With r2SCAN+U, we obtain for TlCoCrF6 (Cm) a mean Bader charge on thallium atoms of 0.91 e, a mean Bader charge on cobalt atoms of 1.57 e, a mean Bader charge on chromium atoms of 2.07 e and a mean Bader charge on fluorine atoms of -0.76 e.

Calculations on Ti2RhPd (I4/mmm) with r²SCAN yield a mean Bader charge on titanium atoms of 1.34 e, a mean Bader charge on rhodium atoms of -1.45 e and a mean Bader charge on palladium atoms of -1.24 e.